First-principles data

At the HSE06 level, an O vacancy near the interface of amorphous Al2O3 on bixbyite In2O3(001) (0.0 Å into the amorphous Al2O3 from interface 2, at a site bonded to 2 Al + 2 In, Fermi level at the VBM of bixbyite In2O3, against O2 molecules) (remark: one site in one model; a nearby site is lower; a lower state of another sort isn't counted; not checked against measurements) shows a formation energy of the +1 charge state of 2.28 eV.

At the r2SCAN+rVV10//rev-vdW-DF2 level, RhCl adsorbed on Al/Rh-terminated RhAl(110) precovered with 5.9 AlCl per nm² (1.01 nm² cell) (remark: the same calculation in rev-vdW-DF2 missed its lab check on clean surfaces; an adsorbed state may be short-lived) shows a ΔE_f (vs. Rh(s), HCl(g), H2(g)) of -1.95 eV and a change in adsorption energy relative to the clean surface (positive = weaker binding) of -1.71 eV.

At the RPBE//rev-vdW-DF2 level, OH adsorbed on a silicon-terminated NiSi2(111) slab precovered with 10.4 oxygen atoms per nm² (supercell area of 1.15 nm²) (remark: the same calculation in rev-vdW-DF2 missed its lab check on clean surfaces; the surface itself rearranges; the layer rearranges into a lower form than its reference; may include a further rebuilding of the surface) shows an energy of formation from H2O(g) and H2(g) of -0.88 eV and a change in adsorption energy relative to the clean surface (positive = weaker binding) of -0.02 eV.

According to HSE06 (relaxed in HSE06), one F atom replacing one O atom in amorphous In-Ga-Zn oxide (In:Ga:Zn atomic ratio 2:2:1) (O site, pre-defect bonds 1.98/1.99 Å to Zn and 2.13/2.33 Å to In, E_F = E_C, vs. ½F2 and ½O2) (remark: a learned potential made the glass; not checked against measurements; one site in one model; includes a lasting rearrangement of the glass) has an energy required to form the defect in charge state +1 of -0.83 eV.

According to HISS, an O vacancy near the interface of Hf0.5Zr0.5O2/SiO2 on Si(001) (0.6 Å into the amorphous SiO2 from interface 2, the first interface of SiO2 with Hf0.5Zr0.5O2, at a site bonded to 2 Si, Fermi level at the VBM of Si, against O2 molecules) (remark: one site in one model; not checked against measurements) has a formation energy of the 0 charge state of 5.57 eV.

At the RPBE//rev-vdW-DF2 level, SiH2Cl* on Ni/Si-terminated NiSi(111) precovered with 7.8 Ni*/nm² (supercell area of 1.16 nm²) (remark: the same calculation in rev-vdW-DF2 missed its lab check on clean surfaces; an adsorbed state may be short-lived) shows an E_f [SiH4(g)/HCl(g)/H2(g) reference] of -1.67 eV and a change in adsorption energy relative to the clean surface (positive = weaker binding) of -0.49 eV.

According to rev-vdW-DF2, NiHCl adsorbed on the (10-11) facet of Ni2Al3 with Al as the terminating layer (remark: this method missed its lab check) has a formation energy with respect to solid Ni and gas-phase HCl of -2.65 eV.

At the HSE06 level, In on the P site near the interface of Al2O3 on In-terminated InP(001) (4.7 Å into the InP from interface 2, the lower cation-terminated (001) face of InP against Al2O3, at a site bonded to 4 In, Fermi level at the VBM of InP, against tetragonal In and black P) (remark: one site in one model; includes a wider rearrangement of the stack; not converged with the cell's size; a hybrid's energy for a metal is a doubtful reference; not checked against measurements) shows a formation energy of the +4 charge state of 0.99 eV and a formation energy of the +3 charge state of 1.28 eV.

According to HSE06, interstitial H near the interface of HfO2 on Ge(001) (1.4 Å into the amorphous HfO2 from interface 2, the lower (001) face of Ge against HfO2, bonded to 1 O at charge +1, bonded to 2 Hf at charge -1, Fermi level at the VBM of Ge, against H2 molecules) (remark: one site in one model; includes a wider rearrangement of the stack; its depth differs with its charge; not checked against measurements) has a formation energy of the -1 charge state of 2.78 eV.

At the optB88-vdW//rev-vdW-DF2 level, MoHCp2Cl adsorbed on Mo(110) (remark: the same calculation in rev-vdW-DF2 missed its lab check; an adsorbate's ring lies on the surface, and has nearly left its metal; some starts fell apart, so it may be short-lived) shows a formation energy (reference phases: Mo(s), CH4(g), HCl(g), H2(g)) of 5.93 eV.

At the optB88-vdW//rev-vdW-DF2 level, COOH on Ir(111) with 2.5 Me-amd nm⁻² preadsorbed (1.61 nm² cell, Me-amd: N,N'-dimethylacetamidinate) (remark: the same calculation in rev-vdW-DF2 missed its lab check on clean surfaces) shows an E_f [H2O(g)/CH4(g)/H2(g) reference] of 0.95 eV.

At the optB88-vdW//rev-vdW-DF2 level, the Ti(CH2)Cl3 adsorbate on a Si/Ti-terminated (131) slab of C54-type TiSi2 (bulk axes a < b < c) (remark: the same calculation in rev-vdW-DF2 missed its lab check; some starts fell apart, so it may be short-lived) shows a formation energy (reference phases: Ti(s), CH4(g), HCl(g), H2(g)) of -6.30 eV.

At the DD-PBE0 level, Cl_O in amorphous Ga-Zn oxide (Ga:Zn = 1:1) (on a threefold O site with Ga (1.85, 1.89 Å) and Zn (1.97 Å) neighbors in the defect-free host, Fermi energy at the conduction band edge, with respect to ½Cl2 and ½O2) (remark: a learned potential made the glass; not checked against measurements; one site in one model) shows an energy required to form the defect in charge state +1 of 2.96 eV.

At the HSE06 level, O vacancy close to the In0.5Ga0.5As(110)/Al2O3 interface (2.5 Å into the amorphous Al2O3 from interface 2, the lower (110) face of In0.5Ga0.5As against Al2O3, at a site bonded to 3 Al, Fermi level at the VBM of In0.5Ga0.5As, against O2 molecules) (remark: one site in one model; includes a wider rearrangement of the stack; not converged with the cell's size; a lower structure may be missing; not checked against measurements) shows a formation energy of the +2 charge state of 4.99 eV.

According to optB88-vdW//rev-vdW-DF2, CHCC* on Al/Ir-terminated IrAl(110) precovered with 15.6 Al*/nm² (supercell area of 1.02 nm²) (remark: the same calculation in rev-vdW-DF2 missed its lab check on clean surfaces; the surface itself rearranges) has an energy of formation from CH4(g) and H2(g) of 4.74 eV and a change in adsorption energy relative to the clean surface (positive = weaker binding) of -0.51 eV.

According to optB88-vdW//rev-vdW-DF2, OH adsorbed on Rh(211) precovered with 1.7 (Cp) per nm² (1.78 nm² cell) (remark: the same calculation in rev-vdW-DF2 missed its lab check on clean surfaces; the search may have missed a lower arrangement of the layer) has an energy of formation from H2O(g) and H2(g) of -0.59 eV.

According to HISS, V_O defect in the interface region of Al2O3 on Si(001) (2.3 Å into the amorphous Al2O3 from interface 2, the lower (001) face of Si against Al2O3, at a site bonded to 3 Al, Fermi level at the VBM of Si, against O2 molecules) (remark: one site in one model; not checked against measurements) has a formation energy of the 0 charge state of 6.71 eV.

At the optB88-vdW//rev-vdW-DF2 level, SiHCH3 on Si/Ti-terminated Ti5Si3(0001) (remark: the same calculation in rev-vdW-DF2 missed its lab check; the program warned about an electronic state) shows an E_f [CH4(g)/SiH4(g)/H2(g) reference] of -1.05 eV.

According to rev-vdW-DF2, Al(N(CH3)2)3I adsorbed on Al/Cu-terminated θ-CuAl2(101) (remark: this method missed its lab check) has an E_form (ref. Al(s), CH4(g), NH3(g), HI(g), H2(g)) of 1.22 eV.

According to HSE06, vacant O site near the boundary between non-crystalline SiO2 and non-crystalline InGaZnO4 (distance to interface 1 = 5.6 Å, in a-SiO2, Si coordination number 2, E_F − E_VBM(a-InGaZnO4) = 0, μ from the O2 molecule) (remark: one site in one model; a lower state of another sort isn't counted; not converged with the cell's size; not checked against measurements) has a formation energy of the +2 charge state of -1.60 eV.

According to rev-vdW-DF2, CH3CC on Al/Cu-terminated η2-CuAl(001) (axis setting b < c < a) (remark: this method missed its lab check) has an energy of formation from CH4(g) and H2(g) of 3.88 eV.

At the rev-vdW-DF2 level, atomic H on PtSi(011), Si termination, axis convention b < a < c, precovered by 10.1 Si per nm² (supercell area of 1.58 nm²) (remark: this method missed its lab check on clean surfaces) shows a formation energy with H2(g) as the reference state of -0.47 eV and a change in adsorption energy relative to the clean surface (positive = weaker binding) of 0.18 eV.

At the HSE06 level, V_Si near the interface of HfO2-capped SiO2 on Si(001) (upper Si(001)/SiO2 interface 1, 7.2 Å into the Si, site with 4 Si bonding partners, E_F at the VBM of Si, against Si) (remark: one site in one model; a nearby site is lower; a lower state of another sort isn't counted; not checked against measurements) shows a formation energy of the +2 charge state of 4.09 eV, a formation energy of the +1 charge state of 3.97 eV and a formation energy of the 0 charge state of 4.20 eV.

At the r2SCAN+rVV10//rev-vdW-DF2 level, CCHCH2CHCCHCHCO on Pt(111) (remark: the same calculation in rev-vdW-DF2 missed its lab check) shows an E_f [CH4(g)/H2O(g)/H2(g) reference] of 8.29 eV.